DFT results

| crystal | case | functional | remark | Al-C distance in the transition state (breaking bond) [Å] | magnitude of the transition state's imaginary frequency (rigid slab) [cm-1] | net Bader charge on the adsorbate in the transition state [e] | zero-point correction to the forward barrier [eV] |
|---|---|---|---|---|---|---|---|
| reaction Al(Cp)* → Al* + (Cp)* on Al-terminated D023-ZrAl3(110) | - | rev-vdW-DF2 | - | 2.47 | 69 | -0.56 | -0.05 |
| the reaction AlH(CH3)2* → AlH(CH3)* + CH3* on Al-terminated RuAl(100) precovered with 2.5 acac per nm² | 1.61 nm² cell, acac: acetylacetonate | rev-vdW-DF2 | the layer rearranges into a higher form than its reference, and a lower one may exist | 3.63 | 183 | -0.59 | -0.03 |
| reaction Al(C2H5)2(Cp)* → Al(C2H5)(Cp)* + C2H5* on Al/Cu-terminated η2-CuAl(001) (axes b < c < a) | - | rev-vdW-DF2 | - | 2.73 | 40 | -0.47 | 0.02 |